orthorhombic Pt<sub>2</sub>BaK<sub>2</sub>Te<sub>4</sub> (Immm) by r2SCAN+rVV10 -> net magnetic moment 0.0 μB per atom
triclinic V<sub>5</sub>Si<sub>2</sub>O<sub>13</sub> (P1) by r2SCAN+U (remark: the magnetic order is undecided) -> net magnetic moment 0.3 μB per atom
rhombohedral Hf<sub>2</sub>LaNaO<sub>6</sub> (R3) by r2SCAN+rVV10 -> net magnetic moment 0.0 μB per atom
tetragonal TiHgTl<sub>2</sub>Se<sub>4</sub> (I-42m) by r2SCAN+rVV10 -> net magnetic moment 0.0 μB per atom
tetragonal OsRu<sub>2</sub>PaB (P4/mmm) by DFT-r2SCAN -> net magnetic moment 0.0 μB per atom
rock-salt AgF by PBE0 -> net magnetic moment 0.0 μB per atom
monoclinic Mn<sub>2</sub>BF<sub>7</sub> (C2) by r2SCAN+U+rVV10 -> net magnetic moment 0.0 μB per atom
monoclinic MnLiRbO<sub>2</sub> (C2/m) by DFT-r2SCAN -> net magnetic moment 0.0 μB per atom
tetragonal CrBeHgF<sub>4</sub> (P4/n) by r2SCAN+rVV10 -> net magnetic moment 0.0 μB per atom
monoclinic CoLaBaO<sub>4</sub> (P2<sub>1</sub>) by r2SCAN+U -> net magnetic moment 0.0 μB per atom
SrCd(SeO4)2 (P321) by DFT-r2SCAN -> net magnetic moment 0.0 μB per atom
tetragonal MnCuTlSe<sub>2</sub> (I-4m2) by DFT-r2SCAN -> net magnetic moment 0.0 μB per atom
cubic MnCoI (F-43m) by r2SCAN+rVV10 -> net magnetic moment 1.7 μB per atom
rock-salt CoO (Fm-3m) by r2SCAN+U+rVV10 -> net magnetic moment 0.0 μB per atom
cubic SrLiAs (P2<sub>1</sub>3) by DFT-r2SCAN -> net magnetic moment 0.0 μB per atom
monoclinic ZnFe<sub>3</sub>O<sub>10</sub>P<sub>2</sub> (P2<sub>1</sub>/m) by r2SCAN+U -> net magnetic moment 0.0 μB per atom
monoclinic Li<sub>11</sub>N<sub>4</sub> (Pm) by DFT-r2SCAN (remark: the magnetic order is undecided) -> net magnetic moment 0.1 μB per atom
tetragonal RhThSi (I4<sub>1</sub>md) by DFT-r2SCAN -> net magnetic moment 0.0 μB per atom
cubic Sn<sub>2</sub>Cs<sub>2</sub>O<sub>3</sub> (I2<sub>1</sub>3) by r2SCAN+rVV10 -> net magnetic moment 0.0 μB per atom
rhombohedral Ir<sub>7</sub>Lu<sub>3</sub>B<sub>2</sub> (R-3m) by DFT-r2SCAN -> net magnetic moment 0.0 μB per atom
cubic GaNi<sub>3</sub> (Pm-3m) by DFT (LDA) (remark: the magnetic order is undecided) -> net magnetic moment 0.1 μB per atom [experiment: GaNi3 (Pm-3m): saturation moment per atom = 0.029 μB (doped with 0.1 at.% Fe; printed per Fe atom, magnetization)]
rhombohedral AlGaLi<sub>2</sub>O<sub>4</sub> (R3m) by DFT-r2SCAN -> net magnetic moment 0.0 μB per atom
Mg2Ni5O8 (Immm) by r2SCAN+U (remark: the magnetic order is undecided) -> net magnetic moment 0.1 μB per atom
rhombohedral Pd<sub>2</sub>KO<sub>3</sub> (R-3m) by DFT-PBE -> net magnetic moment 0.0 μB per atom